Computed values

Crystal, Theory, O adsorption energy from 1/2 to 1 ML [eV]
O* on strained Hf(0001) (ε = -2%), RPA (VASP), -5.22
chemisorbed O on 1 ML Pd/Os(0001), "RPA (GPAW, free layers: 2, k points: 12, layers: 4)", 0.87
O/Os/Ir/Os(0001) at +2% strain, "HSE06 (our DFT code, free layers: 2, k points: 12, layers: 4)", -1.75
chemisorbed O on 1 ML Cu/Ru(0001) strained by +3%, RPA (GPAW), 0.38
O on 2 ML Pt/Pd(111) under +4% strain, "HSE06 (our DFT code, free layers: 2, k points: 12, layers: 4)", 0.18
chemisorbed O on 1 ML Tc/Ir(111), "HSE06 (VASP, free layers: 2, k points: 12, layers: 4)", -3.06
chemisorbed O on 1 ML Al/Ag(111) strained by +3%, "HSE06 (our DFT code, free layers: 2, k points: 12, layers: 4)", -5.49
oxygen adlayer on Os(0001) with the second metal layer replaced by Ru, "RPA (GPAW, free layers: 2, layers: 4)", -1.64